r2SCAN on HSE06 geometries run on h-BN [P6_3/mmc], boron antisite on the nitrogen site, at the measured lattice, charge +1, spin 1/2, about C1 symmetry, nucleus: B with 2 N at 1.41 to 1.44 Å and 1 B at 1.83 Å, 1.83 Å from the atom with the most spin (remark: the state is in doubt) finished: C_Q(¹¹B) = 3.64 MHz, Voronoi atomic spin population ρ = 0.189 electrons